Calculated properties

MgO (space group Fm-3m), Rh on Mg's site, in the growth that favours it most, with chemical potentials relative to the elements of 0 eV for Rh and -4.43 eV for Mg / r2SCAN with HSE06 band edges (remark: an unsure finite-size correction; not checked against measurements) / defect formation energy at the valence band maximum (q = +3): -3.41 eV
YAG (yttrium aluminium garnet), N interstitial defect (N_i), under the most favourable growth conditions for the dopant, Δμ_N = -1.03 eV relative to the elemental phase / r2SCAN with HSE06 band edges (remark: a lower state may be missing; not checked against measurements) / defect formation energy at the valence band maximum (q = +2): 2.12 eV / defect formation energy at the valence band maximum (q = 0): 6.30 eV / defect formation energy at the valence band maximum (q = -1): 9.71 eV / defect formation energy at the valence band maximum (q = -3): 19.00 eV / defect formation energy at mid-gap: 6.30 eV